Simulation summary

Q: What does DFT-r2SCAN give for Hf4BiSbAs2 in P-6m2?
A: The shortest Hf–As bond length is 2.65 Å, the shortest Hf–Sb bond length is 2.93 Å and the shortest Hf–Bi bond length is 3.00 Å.

Q: What does DFT-r2SCAN give for Sc3Mg3In2 in Pmmm, #47?
A: The nearest-neighbour spacing d(Mg–Mg) is 3.07 Å, the shortest Sc–In bond length is 3.09 Å and the shortest Sc–Mg bond length is 3.11 Å.